the aqueous cleavage of the Si-N bond of Si(NH2)2F-NHSiH3 (a cluster model of silicon nitride) by water (helped by NH3), 3 further explicit waters, etchant at 1 mol/L, an alternative to the lowest path found, associative path by ωB97M-V/C-PCM//B3LYP-D4 (remark: this method missed its lab check; ωB97M-V's Si-N barriers are far below those from measured etch rates) → Gibbs energy barrier at 25 °C (largest rise from the reactants or any minimum reached first) 73.9 kJ/mol
the aqueous cleavage of the Si-N bond of Si(OH)3-N(SiH3)2 (a cluster model of silicon nitride) by HF with H3PO4, 3 further explicit waters, etchant at 1 mol/L, its parts already together, an alternative to the lowest path found, associative path by PBE0-D3(BJ)/SMD//B3LYP-D4 (remark: this method missed its lab check; ωB97M-V's Si-N barriers are far below those from measured etch rates) → Gibbs energy barrier at 25 °C (largest rise from the reactants or any minimum reached first) 65.8 kJ/mol
the aqueous cleavage of the Si-O bond of Si(OH)F2-OH by water, 3 further explicit waters, in pure water, associative path by PBE0-D3(BJ)/SMD//B3LYP-D4 (remark: this method missed its lab check; a lower path may exist) → Gibbs energy barrier at 25 °C (largest rise from the reactants or any minimum reached first) 66.6 kJ/mol, log10 of the Eyring rate per bond in s⁻¹ (25 °C, in pure water) 1.1
acid hydrolysis of the Si–F bond in Si(OH)₂F-F by aqueous H₃O⁺, 3 extra explicit H2O, [etchant] = 1 M, associative pathway by ωB97M-V/SMD//B3LYP-D4 (remark: this method missed its lab check; probably too high, as the hydronium must stay beside the bond) → Gibbs energy barrier at 25 °C (largest rise from the reactants or any minimum reached first) 90.6 kJ/mol, log10 of the Eyring rate per bond in s⁻¹ (25 °C, 1 mol/L of etchant) -3.1, log10 of the second-order Eyring rate constant per bond in L mol⁻¹ s⁻¹ (25 °C, dilute limit) -3.1